Computed values

Q: What does ωB97M-V//ωB97X-D3(BJ) give for the gas-phase formation of RuClI(CO)3 and HCl from RuCl2(CO)3 and HI by protonolysis (remark: this method missed its lab check on transition metals' reaction enthalpies)?
A: The ΔH_r(T = 298 K) is -31.0 kJ/mol, the free enthalpy of reaction Δ_rG at 100 °C and 1 bar is -31.3 kJ/mol, the free enthalpy of reaction Δ_rG at 200 °C and 1 bar is -31.3 kJ/mol, the free enthalpy of reaction Δ_rG at 300 °C and 1 bar is -31.1 kJ/mol and the free enthalpy of reaction Δ_rG at 400 °C and 1 bar is -31.0 kJ/mol.

Q: What does HSE give for Zn on the Sn site in cassiterite (tin(IV) oxide) (charge +1, spin 3/2, about Cs symmetry, nucleus: Sn with 6 O at 2.03 to 2.07 Å, 4.71 Å from the atom with the most spin, mean of 2 alike) (remark: a lower, rearranged state exists)?
A: The ∫(ρ↑ − ρ↓) dV over the atom's Voronoi cell is -0.001 electrons.

Task: estimate the r²SCAN result for an O atom (bonded to 3 In and 1 Zn at 2.09 to 2.18 Å) in amorphous ternary oxide containing indium and zinc in a mole ratio of 2 to 1 (defect-free quenched configuration #8) (remark: such values missed their lab check; a learned potential made the glass).
Answer: C_Q(¹⁷O) 2.57 MHz and EFG asymmetry parameter η 0.81

Task: estimate the r²SCAN result for an O atom (bonded to 1 In, 2 Ga and 1 Zn; 3.25 Å from the defect) at an O vacancy holding one H (charge -1; as H on metal; the missing O was bonded to 3 Ga; nearest metals Ga at 1.5 Å, Ga at 2.1 Å, Ga at 2.4 Å, Ga at 3.7 Å and Ga at 3.8 Å) in amorphous 1:4:1 indium-gallium-zinc oxide (remark: not checked against measurements; a learned potential made the glass; metals trap two of the electrons, and in HSE06 such forms are almost never as stable as charge +1; without the cell's charged background, about 0.2 eV higher per unit of positive charge; with the core hole its sign may differ).
Answer: O 1s binding energy shift in the initial-state approximation, relative to the O mean in the pristine film -0.16 eV and initial-state O 1s core-level binding energy shift relative to the same atom in the defect-free structure -0.13 eV

Task: estimate the harmonic transition-state theory on rev-vdW-DF2 result for the dissociation of adsorbed RuOF4 into adsorbed RuF4 and O on Si-precovered Ru(0001) (11.8 Si atoms per nm²) (lateral cell area: 1.02 nm²) (remark: this method missed its lab check on clean surfaces' barriers; the surface itself rearranges; an adsorbed state may be short-lived; it may split as it lands; the layer has a lower arrangement that the search missed; no saddle was found on the path; may be too fast, as any rise to the separated fragments isn't counted; further bonds break past the saddle).
Answer: log10 of the rate constant of the forward reaction in s⁻¹ at 200 °C 13.0, log10 of the rate constant of the forward reaction in s⁻¹ at 300 °C 13.1 and log10 of the rate constant of the forward reaction in s⁻¹ at 400 °C 13.1

Q: What does r²SCAN give for interstitial O (O_i) diffusion in vanadium aluminium carbide in P63/mmc, #194 (remark: not checked against measurements)?
A: The classical (001) in-plane migration barrier (no ZPE) is 2.15 eV and the migration energy E_m within the (001) plane including zero-point energy is 2.12 eV.

Task: estimate the r2SCAN+rVV10 result for SiH3(NiPr2) on an unsupported h-BN monolayer (not dissociated, surface concentration 0.74E14 cm-2).
Answer: shortest nonbonded H···B distance between adsorbate H and surface B 2.78 Å

Task: estimate the r2SCAN on HSE06 geometries result for N on the O site paired with Sc on the Hf site in ferroelectric orthorhombic hafnium(IV) oxide (charge +1, spin 1/2, on the O site with 3 Hf at a mean 2.10 Å, about C1 symmetry, nucleus: Sc with 6 O at 1.99 to 2.27 Å and 1 N at 2.08 Å, part of the defect, 2.08 Å from the atom with the most spin) (remark: the electron may be partly the host's own).
Answer: ∫(ρ↑ − ρ↓) dV over the atom's Voronoi cell 0.000 electrons

Q: What does PBEsol on HSE06 geometries give for Tc on Zr's site in monoclinic ZrO2 in P21/c (charge -3, spin 1, about C1 symmetry, nucleus: Zr with 7 O at 2.13 to 2.30 Å and 1 Tc at 2.71 Å, 2.71 Å from the atom with the most spin) (remark: hardly checked against measurements for such a metal; this charge is never the stable one; the ground state is unsure; the isotropic part lacks core polarization)?
A: The ⁹¹Zr anisotropic hyperfine coupling constant b (A∥ = a + 2b) is 1.07 MHz.

Task: estimate the DD-PBE0 on HSE06 geometries result for Pd on Mg's site in MgO in Fm-3m (charge +1, spin 1/2, about D4h symmetry, nucleus: Mg with 6 O at 2.05 to 2.11 Å, 4.26 Å from the atom with the most spin, mean of 2 alike).
Answer: ²⁵Mg quadrupolar coupling constant C_Q -2.47 MHz and ∫(ρ↑ − ρ↓) dV over the atom's Voronoi cell 0.008 electrons

Task: estimate the r2SCAN+rVV10 result for the reaction Sc(NH3)2* + 3 F* → Sc vacancy + ScF3(NH3)2(g) at a top Sc atom (originally bonded to 6 F) on six-coordinated surface site of ScF3(100) (A = 1.62 nm² per surface cell) (remark: not checked against measurements; a state may be metastable; includes a rearrangement of the surface; the vacancy's form may be peculiar to r2SCAN+rVV10).
Answer: ΔE_des of the etch product 3.98 eV

Q: What does ωB97M-V/C-PCM//B3LYP-D4 give for the aqueous cleavage of the Si-O bond of Si(OH)3-OAl(OH)3⁻ (a cluster model of a silicate of Al) by HF with H3O⁺ (3 extra explicit H2O, [preassociated etchant] = 1 M, associative mechanism) (remark: this method missed its lab check; the metal has fewer neighbors than in many solids, so may react far more easily than its film; the metal may hold too few waters; forms with a further bridge, which can be much lower, were left out)?
A: The log10 of the reaction rate per bond in 1/s from the Eyring equation at 25 °C with the preassociated etchant complex at 1 M is 2.5.

Q: What does HSE06 on r2SCAN geometries give for a Zn atom (bonded to 4 O at 1.96 to 2.07 Å) (the lower in coupling of 2 such) in amorphous In-Ga-Zn oxide (In:Ga:Zn = 1:3:6) (defect-free, quenched sample 8) (remark: such values missed their lab check; a learned potential made the glass)?
A: The C_Q (e²qQ/h) of ⁶⁷Zn is -15.6 MHz.

Q: What does B3LYP-D4/C-PCM give for the intermediate in the aqueous cleavage of the In-O bond of In(OH)2(H2O)-OIn(OH)2(H2O) (a cluster model of In2O3) by H2O2 (keeping its O-O bond) (3 further explicit waters, etchant at 1 mol/L, a path on which the metal first binds the new group; at this point: with the bond whole and a new group other than water on the metal)?
A: The length of the In–O bond to the leaving group is 2.198 Å.

Q: What does harmonic transition-state theory on optB88-vdW//rev-vdW-DF2 give for the reaction Rh(acac)(cod)* → Rh(cod)* + acac* on Rh(111) precovered with 11.4 Al per nm² (1.57 nm² cell, acac: acetylacetonate, cod: 1,5-cyclooctadiene) (remark: the same calculation in rev-vdW-DF2 missed its lab check on clean surfaces' barriers; a bond is so stretched that an adsorbate may be little more than its pieces; the layer has a lower arrangement that the search missed; the search may have missed a lower arrangement of the layer; may be too fast, as any rise to the separated fragments isn't counted)?
A: The log10 of the rate constant of the forward reaction in s⁻¹ at 200 °C is 12.2, the log10 of the rate constant of the forward reaction in s⁻¹ at 300 °C is 12.3 and the log10 of the rate constant of the forward reaction in s⁻¹ at 400 °C is 12.4.

Task: estimate the LC-ωPBE-D3(BJ)/SMD//B3LYP-D4 with no outer waters result for [WO(C6H4O2)(C6H5O2)(OH)](aq) + C6H6O2(aq) = [WO(C6H4O2)(C6H5O2)2](aq) + H2O (ligand, in any protonation state: catecholate) (remark: not checked against measurements, and ωB97M-V/SMD's mean absolute error on binding constants is 9.3 log units).
Answer: log K at 25 °C -1.2